Within PBEsol, strontium indium oxide (Sr3InO) in Pm-3m, No. 221 (biaxially strained by -1% in the (001) plane) is found to have a lowest zone-center optical phonon frequency (negative if imaginary) of 83.28 cm^-1, a phonon contribution to the basal-plane electrical resistivity at 300 K of 86.10 μΩ·cm, a phonon contribution to the c-axis resistivity at 300 K of 94.48 μΩ·cm, an electron-phonon mass enhancement parameter λ of 0.511 and an electron mean free path at 300 K of 3.402 nm.
Within evGW@r2SCAN, lead oxide (PbO) in Pmn2_1, No. 31 is found to have a calculated band gap Eg of 2.30 eV. In experiments on PbO (tetragonal, P4/nmm), the band gap is 1.9 eV (indirect).
Within optB88-vdW, Ca1 K1 Rb1 Sb2 Sr1 in Pmm2, No. 25 is found to have a volume per atom of 42.0 A^3/atom.
Al1 As2 Ga3 N2 in P3m1, No. 156 (at a pressure of 4 GPa) was studied in PBEsol, where its volume per atom equals 15.7 A^3/atom.
Cd1 S2 Te3 Zn4 in R3m, No. 160 (biaxially strained by +1.6% in the (10-10) plane) was studied in PBEsol, where its volume per atom equals 25.9 A^3/atom.
Within AM05, Ge1 Mg2 O6 Ti1 in R3, No. 146 is found to have an E_form of -2.62 eV/atom.
Within SevenNet-l3i5 (machine-learned potential), C1 Si1 Sn1 in Imm2, No. 44 is found to have a θD^el of 372.4 K.
Within r2SCAN, As1 In1 O2 in R-3m, No. 166 is found to have a density of 6.315 g cm⁻³, a mean nearest-neighbour distance of 2.125 Å, a lattice constant a of 3.231 Å, a unit-cell parameter c of 19.35 Å and an average of the 2 shortest interatomic distances from the As site of 2.108 Å.
Within PBEsol+DMFT, tantalum tungsten niobium phosphide (TaWNb2P4) in Fmm2, No. 42 (at the lattice parameters of TaWMo2P4) is found to have a largest persistent d-electron local moment in the paramagnet of 0.060 Bohr magnetons, a max. instantaneous d moment of 1.707 Bohr magnetons and a m*/m_band of 1.038.
Al6 As1 N2 P3 in P3m1, No. 156 was studied in MACE-MPA-0 (machine-learned potential), where its volume per atom equals 17.5 A^3/atom.
Within PBEsol, barium titanium arsenide (BaTiAs2) in P6_3/mmc, No. 194 (biaxially strained by +1.2% in the (0001) plane) is found to have a lowest zone-center optical phonon frequency (negative if imaginary) of 67.25 cm^-1.
Within PET-OMat-S (machine-learned potential), YCu2Si2 in I4/mmm (remark: without LO-TO splitting) is found to have a highest optical phonon frequency at Γ of 442 cm^-1.
TiTa2W3 in P-3m1 was studied in r2SCAN+SOC, where its volume per atom equals 16.5 A^3/atom.
Sn6SiS4O4 in F-43m was studied in r2SCAN (remark: doubtful: it includes the strain energy of another functional's geometry), where its mixing enthalpy with respect to F-43m Sn6SiO8 and F-43m Sn6SiS8 equals 94.77 meV per atom.
silver tin antimonide (AgSn2Sb3) in Cc, No. 9 was studied in PBEsol, where its density equals 5.881 g cm⁻³, its mean nearest-neighbour distance equals 2.725 Å, its lattice constant a equals 7.874 Å, its unit-cell edge length b equals 13.70 Å, its unit-cell parameter c equals 7.886 Å and its β angle of the conventional unit cell equals 109.4 degrees.
Within r2SCAN, the Mg-Y-Sc-Al compound MgYScAl in F-43m, No. 216 is found to have a lattice constant a of 7.150 Å, a density of 3.365 g cm⁻³ and a mean nearest-neighbour distance of 3.096 Å.
Within r2SCAN, B4 Bi1 P2 Sb1 in P-4m2, No. 115 (remark: without LO-TO splitting) is found to have a highest optical phonon frequency at Γ of 706 cm^-1.
strontium barium oxide (SrBaO4) in C2, No. 5 (at the lattice parameters of SrCaO4) was studied in r2SCAN (remark: doubtful), where its mean nearest-neighbour distance equals 1.754 Å.
NbRu2Zn in Fm-3m (at 10 GPa) was studied in r2SCAN, where its lattice constant a equals 6.066 Å, its density equals 10.73 g cm⁻³, its mean nearest-neighbour distance equals 2.627 Å and its average of the 8 shortest interatomic distances from the Nb site equals 2.627 Å.
Within PBEsol, VCrPt4 in Pmmm is found to have a longitudinal sound velocity vl (polycrystalline) of 5.061 km s⁻¹, a transverse elastic wave velocity in the polycrystal of 2.796 km s⁻¹ and a θD^el of 384.9 K.
Within r2SCAN, the Mn-Co-Al compound Mn2Co3Al in Cmmm, No. 65 (biaxially strained by +0.75% in the (100) plane) is found to have a total magnetic moment per atom of 1.35 μB per atom.
Na2YSbO4 in P2/m was studied in SevenNet-l3i5 (machine-learned potential), where its lowest zone-center optical phonon frequency (negative if imaginary) equals -180.5 cm^-1.
Within HSE06, YPb2SbO6 in C2/m is found to have a calculated band gap Eg of 3.38 eV.
Within PBEsol, rock-salt CaTe in Fm-3m, No. 225 is found to have an εs of 12.5.